Calculations on LiNa3O2 in R-3m, No. 166 with HSE yield a calculated smallest direct gap of 2.331 eV.

Calculations on GeHf2O6 in C222 with HSE yield a calculated smallest direct gap of 6.073 eV.

Calculations on In2GaAl3N6 in Cm, No. 8 (-0.75% (001) biaxial strain) with GGA-PBE yield a calculated smallest direct gap of 1.866 eV.

With GGA-PBEsol, we obtain for SrMg2Bi2 in P-3m1, No. 164 (ε_[11-20] = -2.4%, uniaxial) a calculated smallest direct gap of 0.506 eV.

Calculations on a two-dimensional (2D) nanosheet of SnO (+1.2% uniaxial strain along the shortest lattice vector) with HSEsol yield a calculated smallest direct gap of 4.013 eV.

Calculations on Ge2SeTe in Pmn21 (+3.38% shear strain between [001] and [010]) with HSE06@PBE yield a calculated smallest direct gap of 0.965 eV.

With GGA-PBEsol, we obtain for In2AlP3 in P3m1 a calculated smallest direct gap of 1.165 eV.

With r²SCAN, we obtain for ZrTiS4 in P-3m1 (+3% biaxial strain in the (0001) plane) a calculated smallest direct gap of 0.324 eV.

With PBE+D3(BJ), we obtain for 3R-MoSSe in R3m, No. 160 (-1% (0001) biaxial strain) a calculated smallest direct gap of 1.764 eV.

Calculations on a two-dimensional (2D) nanosheet of WMoS2Se2 (under an in-plane biaxial strain of -0.8%) with HSE yield a calculated smallest direct gap of 2.365 eV.

Calculations on Sr6CN2S in P4/mmm, No. 123 with HSE yield a calculated smallest direct gap of 0.511 eV.

With HSE06@PBE, we obtain for W4S5Se3 in Pm, No. 6 (+2% (001) biaxial strain) a calculated smallest direct gap of 1.704 eV.

With PBE+D3(BJ), we obtain for Zn5Se4Te in I-4m2, No. 119 a calculated smallest direct gap of 1.016 eV.

Calculations on tetragonal perovskite KNbO3 (-2.4% (001) biaxial strain) with GW (G0W0 from LDA) yield a calculated smallest direct gap of 4.285 eV.

Calculations on In3P2As in P3m1, No. 156 with HSE yield a calculated smallest direct gap of 0.831 eV.

With revPBE, we obtain for AgAu3O2 in R-3m, No. 166 (+1.5% (0001) biaxial strain) a calculated smallest direct gap of 1.039 eV.